First-principles data

Crystal; Symmetry; Case; Functional; Remark; Result
CCCC* → CCC* + C* on Al/Rh-terminated RhAl(110); -; -; r2SCAN+rVV10//rev-vdW-DF2; the same calculation in rev-vdW-DF2 missed its lab check; forward barrier E_a,fwd, referenced to the adsorbed reactant 2.51 eV
H2S adsorbed on bare TiN(111), ending in Ti; -; coverage 1.08 per nm², intact; r2SCAN+rVV10; "the slab's magnetism is unchecked; the slab's magnetism is probably much exaggerated; at best metastable, as a reacted form is lower in r2SCAN+rVV10"; "length of the shortest adsorbate-to-surface S-Ti bond 2.45 Å; largest Δd(S-H) on adsorption 0.032 Å"
diamond cubic Si; Fd-3m, #227; arsenic on a lattice site next to selenium on a lattice site, charge +1, atom: Se with 3 Si at 2.39 Å, part of the defect; PBEsol ΔSCF on r2SCAN geometries; "such values missed their lab check, which had only other elements; one k-point can split like atoms by about 0.3 eV; less sure, as charge may have moved towards the hole"; Se 3d core-level shift with respect to Se_Si in the 0 charge state 0.03 eV
F-doped ZnO (P63mc, 2.78% of O sites substituted, 1.2×10²¹ cm⁻³); -; periodic neutral impurities, r2SCAN lattice of the undoped host, spin-orbit coupling neglected; HSE06 on r2SCAN geometries; not checked against measurements; E_F − E_C (undoped host with the same number of electrons in jellium) 1.214 eV
hexagonal close-packed Ru; -; -; LAK; not checked against measurements; "Sharvin conductance per unit area through the (0001) plane 1.69 ×10¹⁵ S/m²; Sharvin conductance per unit area through the (10-10) plane 1.42 ×10¹⁵ S/m²; Sharvin conductance per unit area through the (11-20) plane 1.48 ×10¹⁵ S/m²; Sharvin conductance per unit area through the (10-11) plane 1.63 ×10¹⁵ S/m²; orientation-averaged ballistic conductance per unit area 1.63 ×10¹⁵ S/m²"
freestanding HfO2 membrane with (-111) faces and 3 cation layers, derived from the monoclinic P21/c polymorph; -; 4 × (O → 2 F) per face per cell, cell area 44 Å²; HSE06 on r2SCAN+rVV10 geometries; "not checked against measurements; the k-mesh can miss a band edge"; electron affinity measured from the bulk E_C to the mean of the two surface vacuum levels 5.10 eV
the gas-phase dissociation OsO3 → OsO2 + O; -; -; CCSD(T)//ωB97X-D3(BJ); "not checked against measurements; some of this molecule's thresholds have a large triples correction"; BDE at 0 K 6.21 eV
rutile TiO2; -; hydrogen interstitial defect, charge 0, spin 1/2, about C1 symmetry, nucleus: O with 3 Ti at 1.88 to 1.98 Å, 1.98 Å from the atom with the most spin; DFT-HSE06; -; "a_iso(¹⁷O) 7.06 MHz; ¹⁷O axial hyperfine parameter b with A∥ = a + 2b -3.66 MHz; C_Q(¹⁷O) 1.21 MHz; η 0.88; net unpaired spin inside the atomic Voronoi polyhedron 0.019 electrons; l = 0 projected spin population in the atom's PAW sphere -0.001 electrons"
P at the Σ3 (111)[1-10] symmetric tilt grain boundary in fcc Rh; -; one solute atom per 0.75 nm²; DFT-PBEsol; only its sign in r2SCAN was checked against measurements; Rice-Wang strengthening energy per solute atom (positive = strengthening, negative = embrittling), solute left at its as-cleaved site -1.17 eV
gas-phase reaction ZnH(nPr) → ZnH + nPr; -; -; a collision-limit estimate on r2SCAN-D4//PBE0-D3(BJ); not checked against measurements; "upper bound on log10(k∞/s⁻¹) at 200 °C -10.8; upper bound on log10(k∞/s⁻¹) at 300 °C -5.7; upper bound on log10(k∞/s⁻¹) at 400 °C -2.2"
hydroxylated tetragonal SrTiO3(001), SrO-ended, with 3.3 OH that bridge two Sr and 3.3 lattice OH per nm²; -; -; HSE06//r2SCAN+rVV10; "the real surface's reconstruction is left out; the surface is metastable, as it has a lower form; a thin slab's edges, which may be those of its other face"; "energy of the top of the valence band relative to the vacuum level -5.55 eV; E_CBM (vs. vacuum) -1.94 eV"
stack of monoclinic ZrO2(001) on amorphous SiO2; -; interface ID: 1; HISS; "one small model of the interface; the same calculation in HSE06 missed its lab check"; "valence band offset (VBM of monoclinic ZrO2 less that of amorphous SiO2) 0.62 eV; conduction band offset (CBM of amorphous SiO2 less that of monoclinic ZrO2) 1.89 eV"
InN; P63mc, #186; γ-line for a rigid shift of 1/3[1-100] on the (0001) plane, glide set, 3% normal extension of the slip plane, enthalpy-type fault energy at the fixed normal stress this strain produces; HSE06 on r2SCAN geometries; "not checked against measurements; the cell has little or no gap"; "γ_usf with in-plane atomic positions held fixed and relaxation along the plane normal 1297 mJ/m²; generalised stacking fault energy at complete slip, with relaxation restricted to the normal direction 76.8 mJ/m²"
gas-phase dissociative ionization e⁻ + TeMe(NCO) → Te(NCO) + CH3⁺ + 2 e⁻; -; -; B2GP-PLYP-D3(BJ)//ωB97X-D3(BJ); not checked against measurements; thermochemical reaction threshold ΔE(0 K) 11.95 eV
amorphous InGaZnO4; -; "Zn atom (bonded to 4 O; 3.63 Å from the defect) at interstitial H (charge +1; as a hydroxyl; nearest metals Ga at 2.5 Å, Zn at 2.5 Å, Zn at 2.7 Å, Ga at 2.8 Å and Ga at 3.0 Å)"; LAK on r2SCAN geometries; "such values missed their lab check; a learned potential made the glass; includes a lasting rearrangement of the glass; the sign means little, as η is near 1"; ⁶⁷Zn quadrupole coupling constant (C_Q) -19.9 MHz
beta-Si3N4; P63/m, #176; oxygen replacing nitrogen next to a silicon antisite on the nitrogen site, C1-symmetric defect with net charge -2; DFT-r2SCAN; -; "average distance between the defect O atom and 2 neighboring Si atoms 1.634 Å; total magnetic moment (spin contribution) 0 μB"
Cl solute at the bcc Mo Σ13 (510)[001] STGB; -; sitting substitutionally on Mo positions, solute excess counted as 3.95 solute atoms per nm²; LAK + Landauer transport; "the same calculation in r2SCAN missed its lab check on pure metals' clean boundaries; may not be converged"; "excess specific resistance relative to the clean boundary 0.7 fΩ m²; resistance–area product (RA) 1.32 fΩ m²; mean electron reflectance 61.3 %; G/A (Landauer) 0.4625 ×10¹⁵ S/m²"
zinc-blende InP; -; nickel interstitial defect, charge state 0, defect concentration 1×10²⁰ cm⁻³, T = 300 K, within the RTA; r2SCAN + T-matrix and Boltzmann transport; this method missed its lab check; "phonon frequency at 50% cumulative lattice thermal conductivity 0.89 THz; phonon MFP at 50% thermal conductivity accumulation 590 nm"
fluorinated w-ZnO(0001) (5.6 bridging F nm⁻²) after O → 2 F substitution at 2.8 O sites nm⁻²; -; reaction O(surface) + F2(g) → 2 F(surface) + 1/2 O2(g), cell area 1.08 nm²; HSE06//r2SCAN+rVV10; "not checked against measurements; a rebuilt layer, which a real surface needn't reach; the polar slab has an unscreened field"; coverage-averaged reaction energy, 0 → this coverage -4.78 eV
CH3CH2C(O)CHCHCHCH adsorbed on Ni(111); -; -; rev-vdW-DF2; -; "d(C_ads–Ni_surf), shortest 1.89 Å; d(O_ads–Ni_surf), shortest 1.96 Å; maximum C-C bond length within the adsorbate 1.52 Å; d(C–O) in the adsorbate 1.32 Å"
clean (110) surface of tungsten; -; "reaction HfCp(NMe2)3 → C11H22HfN3* + H* (by C-H scission; HfCp(NMe2)3 = (cyclopentadienyl)tris(dimethylamido)hafnium) at a full inhibitor layer of pyrrole (bound by pyrrole → C4H4N* + ½ H2; 4.7 per nm²), supercell area of 1.48 nm²"; rev-vdW-DF2//r2SCAN+rVV10; "not checked against measurements; a product has no bond to the surface, and might desorb"; ΔE_r for forming the adsorbed products from the non-interacting reactants 0.00 eV
AuAl2; Fm-3m, #225; diffusion of interstitial carbon; r2SCAN + harmonic transition-state theory; not checked against measurements; "log10 of the diffusion coefficient in m²/s at 100 °C -18.4; log10 of the diffusion coefficient in m²/s at 400 °C -12.7; log10 of the diffusion coefficient in m²/s at 800 °C -10.1; diffusion activation energy Q (from the slope of the Arrhenius plot at 400 °C) 0.94 eV; log₁₀[D₀/(m² s⁻¹)] at 400 °C -5.6"
zinc-blende ZnS; F-43m; Ge on Zn's site, in its lowest form at each charge; DFT-HSE06; not checked against measurements; "defect level E(+1/0) − E_v, hydrostatic strain with ΔV/V₀ = -1.5% 1.676 eV; Fermi level above E_V at which the stable charge state changes between +1 and 0, with -2% biaxial strain in the (001) plane 1.616 eV"
B3 AlP; -; arsenic replacing aluminum, N_defect = 1e20 cm^-3, charge state +2, free-carrier scattering omitted; HSE06 (partly with r2SCAN force constants) + T-matrix and Boltzmann transport; "the same calculation in r2SCAN missed its lab check on dopants that give free carriers; the defect's scattering is probably a little low"; "defect contribution to the mean phonon scattering rate at 1 THz 0.13 ns⁻¹; defect contribution to the mean phonon scattering rate at 1.5 THz 0.77 ns⁻¹; defect contribution to the mean phonon scattering rate at 2 THz 3.0 ns⁻¹; defect contribution to the mean phonon scattering rate at 3 THz 25 ns⁻¹; defect contribution to the mean phonon scattering rate at 4 THz 66 ns⁻¹; defect contribution to the mean phonon scattering rate at 6 THz 42 ns⁻¹"
transition state for the gas-phase protolysis reaction SiHCl3 + HN(CH3)2 → SiCl3N(CH3)2 + H2; -; singlet-state reaction; ωB97X-D3(BJ); -; "imaginary frequency magnitude 1484 cm⁻¹; length of the extra silicon-hydrogen bond connecting the two reaction partners 1.86 Å; Si-H Mayer bond order (extra bond between the reactants) 0.21; total Hirshfeld charge of the reactant 1 fragment -0.17 e"
amorphous phase of In-Ga-Zn-O with 3:1:1 cation stoichiometry; -; "O atom (bonded to 4 In; 2.78 Å from the defect) at an O vacancy holding two H (charge 0; as two H on metals; the missing O was bonded to 1 In and 3 Zn; nearest metals Zn at 1.9 Å, Zn at 2.1 Å, In at 2.1 Å, Zn at 2.8 Å and Zn at 3.3 Å)"; DFT-r2SCAN; "not checked against measurements; a learned potential made the glass; with the core hole its sign may differ"; "initial-state O 1s core-level shift (CLS) from the mean O binding energy in the defect-free film 0.00 eV; initial-state O 1s core-level binding energy shift relative to the same atom in the defect-free structure -0.17 eV"
the product complex of the gas-phase protolysis Ru(EtCp)(dmpd) + N2H4 → Ru(NH2NH)(dmpd) + EtCpH; -; "singlet; EtCpH: 1-ethylcyclopentadiene, dmpd: 2,4-dimethylpentadienyl"; ωB97X-D3(BJ); -; "Ru-C internuclear distance for the bond broken in going from reactants to products 2.19 Å; Ru–C Mayer BO (bond cleaved in the reaction) 1.27; H-N internuclear distance for the bond broken in going from reactants to products 2.38 Å; H–N Mayer BO (bond cleaved in the reaction) 0.00; Ru-N bond distance (bond that forms during the reaction) 2.04 Å; Ru-N Mayer bond order (bond formed by the reaction) 1.25"
Cu2Al3; P-3m1, #164; 0.2 at% Al above stoichiometry; r2SCAN + transition-state theory with r2SCAN vibrations; "this method missed its lab check on diffusion in compounds; a lower path may exist"; "Arrhenius activation energy of the c-axis mass-transport diffusion coefficient of complete formula units (not a tracer coefficient) at 300 °C 1.48 eV; log10 D_c of whole formula units (D_c in cm²/s, net transport along c, not tracer) at 100 °C -21.5; log10 D_c of whole formula units (D_c in cm²/s, net transport along c, not tracer) at 300 °C -14.7; log10 D_c of whole formula units (D_c in cm²/s, net transport along c, not tracer) at 400 °C -12.7; pre-exponential factor of the net-transport (non-tracer) diffusion coefficient of whole formula units along the c axis 0.02 cm²/s; c-axis activation volume for net diffusive transport of whole formula units (not tracer diffusion) 1.06 atomic volumes"
decomposition CH3F* → CH3* + F* over Si-terminated IrSi(011), indexed with b < a < c; -; -; rev-vdW-DF2; a structure isn't fully relaxed; "carbon-fluorine distance in the activated complex (bond being broken) 1.93 Å; magnitude of the imaginary frequency at the transition state in the rigid-slab approximation 330 cm⁻¹; q_Bader(ads) at the TS -0.44 e; ZPE correction to the forward barrier -0.10 eV"
H⁻ + TaCl4⁺ ion-pair channel of gas-phase TaHCl4 under electron impact; -; -; PBE0-D3(BJ)//ωB97X-D3(BJ); not checked against measurements; thermochemical reaction threshold ΔE(0 K) 8.94 eV
gaseous Ru(mmp)3; -; mmp: 1-methoxy-2-methyl-2-propoxo; ωB97M(2)//PBE0-D3(BJ); -; energy of the quartet relative to the doublet 70.8 kJ/mol
wz-ZnO with a cation-site Ca concentration of 33.3%; -; stress-free, Zn32Ca16O48 SQS supercell, one configuration; r2SCAN+rVV10; not checked against measurements; stiffened longitudinal acoustic velocity along c 5.87 km/s